Computed values

Crystal	Space group	Case	Theory	Remark	Result
copper dialuminide (CuAl2)	I4/mcm	Rh_Cu, rich limits from the elemental reference phases or the onset of spontaneous vacancy formation, neglecting secondary compound phases	RPBE on r2SCAN geometries	not checked against measurements	defect formation energy of dissolved Rh, Cu-rich chemical potentials, bulk Rh reference -1.57 eV; defect formation energy of dissolved Rh, Al-rich chemical potentials, bulk Rh reference -2.02 eV
Sb interstitial in carbon-doped oxide (SiCOH) with CH3:Si = 2:3	-	charge state q = +1, electron chemical potential at midgap, average over the cells' most stable sites	HSE06 on r2SCAN geometries	not checked against measurements; the glass is a bond-switching model	incorporation energy relative to an isolated Sb atom 0.17 eV
H-free a-SiO_xC_y with 9 at.% C (cell composition Si42C10O64)	-	one Ne atom, min.-energy site, 1 cell, d(center–nearest atom) = 2.92 Å in pristine glass, min. contact d(Ne···O) = 2.92 Å	rev-vdW-DF2 on r2SCAN+rVV10 geometries	not checked against measurements; the glass is a bond-switching model	binding energy of the dissolved species in the host (free gas as zero, negative if bound) -0.09 eV
titanium aluminide (TiAl)	P4/mmm	N bound to the Al vacancy, N uptake from NH3 with H2 evolution, at a site bordered by 1 Al and 4 Ti, counting the cost of creating the vacancy by moving one Al to its elemental phase	r2SCAN+rVV10 on rescaled r2SCAN geometries	not checked against measurements; run without spin, though r2SCAN would give the crystal moments	solution energy E_sol excluding zero-point energy 0.91 eV; E_sol incl. r2SCAN ZPE 0.49 eV
nickel monoaluminide (NiAl)	Pm-3m	Pt_Ni, rich limits from the elemental reference phases or the onset of spontaneous vacancy formation, neglecting secondary compound phases	DFT-r2SCAN	not checked against measurements	defect formation energy of dissolved Pt, Ni-rich chemical potentials, bulk Pt reference -0.57 eV; defect formation energy of dissolved Pt, Al-rich chemical potentials, bulk Pt reference -1.62 eV
AlTa2C	P6_3/mmc	Ru_Ta	optB86b-vdW on r2SCAN geometries	not checked against measurements	solution energy of Ru relative to bulk Ru and bulk Ta 1.55 eV
amorphous hydrogenated silicon nitride (SiN:H) with 20 atomic percent hydrogen (simulation cell Si44N62H26)	-	one N2 molecule, min.-energy site, 1 cell, d(center–nearest atom) = 3.15 Å in pristine glass, min. contact d(N···H) = 2.59 Å	r2SCAN on r2SCAN+rVV10 geometries	not checked against measurements; the glass is a bond-switching model; for the intact gas, which may also react with the glass	binding energy of the dissolved species in the host (free gas as zero, negative if bound) -0.15 eV
lanthanum interstitial in amorphous AlN	-	charge state q = +3, electron chemical potential at midgap, average over the cells' most stable sites	PBEsol on r2SCAN geometries	not checked against measurements; a learned potential made the glass; the glass settled further in some cells	formation energy with μ_La = E(bulk La) -0.20 eV; incorporation energy relative to an isolated La atom -4.95 eV
an extra Mg atom in amorphous AlN	-	charge +2, Fermi level at mid-gap, mean over cells' lowest sites	DFT-r2SCAN	not checked against measurements; a learned potential made the glass; the glass settled further in some cells	formation energy with μ_Mg = E(bulk Mg) 0.12 eV; incorporation energy relative to an isolated Mg atom -1.59 eV
TiB2	#191	copper atom occupying a boron lattice site, rich conditions defined by equilibrium with the elemental solids or by vacancy formation energies falling to zero, other intermetallic or compound phases disregarded	DFT-r2SCAN	not checked against measurements; may not be converged with the cell's size	defect formation energy of dissolved Cu, Ti-rich chemical potentials, bulk Cu reference 1.85 eV; defect formation energy of dissolved Cu, B-rich chemical potentials, bulk Cu reference 3.53 eV
an extra Rh atom in hydrogenated amorphous silicon nitride (SiN:H) with 20% H	-	charge -1, Fermi level at mid-gap, mean over cells' lowest sites	DFT-r2SCAN	not checked against measurements; the glass is a bond-switching model; the glass settled further in some cells	formation energy with μ_Rh = E(bulk Rh) 1.22 eV; incorporation energy relative to an isolated Rh atom -4.19 eV
organosilicate glass (SiCOH) with CH2 as a quarter of its bridges (modelled as Si32C16O48H32)	-	one Ne atom, at one cell's lowest site, centred 2.73 Å from the nearest atom of the undisturbed glass, closest contact Ne to H 2.74 Å	PBE0-D3(BJ) on r2SCAN+rVV10 geometries	not checked against measurements; the glass is a bond-switching model	binding energy of the dissolved species in the host (free gas as zero, negative if bound) -0.05 eV
an extra Zn atom in borosilicate glass with four B to 15 Si	-	charge 0, mean over cells' lowest sites	DFT-r2SCAN	not checked against measurements; the glass is a bond-switching model	formation energy with μ_Zn = E(bulk Zn) 1.34 eV; incorporation energy relative to an isolated Zn atom -0.14 eV
Al3Sc	Pm-3m	Ge on Al's site	optB86b-vdW on r2SCAN geometries	not checked against measurements	solution energy of Ge relative to bulk Ge and bulk Al 0.22 eV
dititanium nitride (Ti2N)	P4_2/mnm	Ni_Ti, rich limits from the elemental reference phases or the onset of spontaneous vacancy formation, neglecting secondary compound phases	PBEsol on r2SCAN geometries	not checked against measurements	defect formation energy of dissolved Ni, Ti-rich chemical potentials, bulk Ni reference 2.56 eV; defect formation energy of dissolved Ni, N-rich chemical potentials, bulk Ni reference 0.35 eV
added Ru atom in a-SiCN:H (H content 21 at.%)	-	in the 0 charge state, mean over the most stable site of each cell	r2SCAN+rVV10 on r2SCAN geometries	not checked against measurements; the glass is a bond-switching model; the guest binds to a flaw of the glass in some cells; the glass settled further in some cells	formation energy with μ_Ru = E(bulk Ru) -0.11 eV; incorporation energy relative to an isolated Ru atom -6.78 eV
rhodium metal (Rh)	Fm-3m	F_i, minimum-energy position, CN = 4 (F–Rh), via dissociation of HF into dissolved F and free H2	RPBE on rescaled r2SCAN geometries	not checked against measurements	solution energy E_sol excluding zero-point energy 5.50 eV; E_sol incl. r2SCAN ZPE 5.48 eV
Ru2Al3	I4/mmm	interstitial F, most stable site, F next to 3 Al and 1 Ru, F taken from F2 gas	RPBE on rescaled r2SCAN geometries	not checked against measurements	solution energy E_sol excluding zero-point energy 0.11 eV; E_sol incl. r2SCAN ZPE 0.13 eV
nickel monosilicide (NiSi)	Pnma	Mo_Si	RPBE on r2SCAN geometries	not checked against measurements	solution energy of Mo relative to bulk Mo and bulk Si 2.71 eV
tungsten (W)	Im-3m	He bound to a monovacancy, He with 14 W in its coordination shell, energy to create the vacancy included, uptake from He gas	RPBE on rescaled r2SCAN geometries	not checked against measurements	solution energy E_sol excluding zero-point energy 4.95 eV; E_sol incl. r2SCAN ZPE 5.04 eV
OSG network (SiCOH) of composition Si22C22O33H66 with as many CH3 groups as silicon atoms	-	one CH4 molecule, deepest energy well in a single cell, centered 2.48 Å from the closest atom of the undisturbed matrix, with a closest H–H contact of 2.23 Å	PBE0-D3(BJ) on r2SCAN+rVV10 geometries	not checked against measurements; the glass is a bond-switching model	binding energy of the dissolved species in the host (free gas as zero, negative if bound) -0.22 eV
amorphous SiBCN containing 8 atomic percent hydrogen (modeled as Si28B24N54C8H10)	-	one Kr atom, min.-energy site, 1 cell, d(center–nearest atom) = 3.08 Å in pristine glass, min. contact d(Kr···H) = 3.08 Å	rev-vdW-DF2 on r2SCAN+rVV10 geometries	not checked against measurements; the glass is a bond-switching model	binding energy of the dissolved species in the host (free gas as zero, negative if bound) -0.44 eV
hydrogenated amorphous silicon carbonitride (SiCN:H) with 21% H (modelled as Si46N32C26H28)	-	one triplet O2 molecule, at one cell's lowest site, centred 2.49 Å from the nearest atom of the undisturbed glass, closest contact O to H 2.44 Å	r2SCAN+rVV10	not checked against measurements; the glass is a bond-switching model; the search can miss sites where the gas takes an electron or reacts; for the intact gas, which may also react with the glass	binding energy of the dissolved species in the host (free gas as zero, negative if bound) -0.29 eV; E_sol(with ZPE) − E_sol(without ZPE) 0.02 eV
an extra Co atom in borosilicate glass with four B to 15 Si	-	charge -1, Fermi level at mid-gap, mean over cells' lowest sites	r2SCAN+rVV10 on r2SCAN geometries	not checked against measurements; the glass is a bond-switching model	formation energy with μ_Co = E(bulk Co) 5.01 eV; incorporation energy relative to an isolated Co atom 0.12 eV
niobium trialuminide (NbAl3)	I4/mmm	H bound to the Nb vacancy, H coordinated by 4 Al, vacancy formation energy included, H referenced to H2 gas and removed Nb to elemental Nb	r2SCAN+rVV10 on rescaled r2SCAN geometries	not checked against measurements	solution energy E_sol excluding zero-point energy 3.09 eV; E_sol incl. r2SCAN ZPE 3.08 eV
divanadium nitride (V2N)	P-31m	Co_N, lowest-energy inequivalent site	optB86b-vdW on r2SCAN geometries	not checked against measurements	solution energy of Co relative to bulk Co and N2 5.40 eV
copper interstitial in amorphous ZrO2	-	charge state q = +1, electron chemical potential at midgap, average over the cells' most stable sites	DD-PBE0 on r2SCAN geometries	not checked against measurements; a learned potential made the glass	incorporation energy relative to an isolated Cu atom -3.06 eV
interstitially incorporated La in H-containing amorphous SiOCN (11% H)	-	charge state q = +3, electron chemical potential at midgap, average over the cells' most stable sites	r2SCAN+rVV10 on r2SCAN geometries	not checked against measurements; the glass is a bond-switching model	formation energy with μ_La = E(bulk La) 0.35 eV; incorporation energy relative to an isolated La atom -3.86 eV
silver interstitial in amorphous As2Se3	-	charge state q = -1, electron chemical potential at midgap, average over the cells' most stable sites	DFT-r2SCAN	not checked against measurements; a learned potential made the glass; the guest binds to a flaw of the glass in some cells	formation energy with μ_Ag = E(bulk Ag) -0.08 eV; incorporation energy relative to an isolated Ag atom -2.95 eV
interstitial Al in organosilicate glass (SiCOH), CH3/Si = 1/3	-	in the 0 charge state, mean over the most stable site of each cell	r2SCAN+rVV10 on r2SCAN geometries	not checked against measurements; the glass is a bond-switching model	formation energy with μ_Al = E(bulk Al) 2.03 eV; incorporation energy relative to an isolated Al atom -1.71 eV
zirconium nitride (ZrN)	Fm-3m	Cl bound to the Zr vacancy, Cl adjacent to 6 N and 4 Zr, including the cost of creating the Zr vacancy, relative to gas-phase Cl2 and pure zirconium	PBEsol on rescaled r2SCAN geometries	not checked against measurements	solution energy E_sol excluding zero-point energy 6.33 eV; E_sol incl. r2SCAN ZPE 6.36 eV
interstitially incorporated Ru in H-containing amorphous SiOCN (11% H)	-	charge state q = +2, electron chemical potential at midgap, average over the cells' most stable sites	PBEsol on r2SCAN geometries	not checked against measurements; the glass is a bond-switching model; an electronic state is unsure; this method may prefer other sites	formation energy with μ_Ru = E(bulk Ru) 6.50 eV; incorporation energy relative to an isolated Ru atom -1.27 eV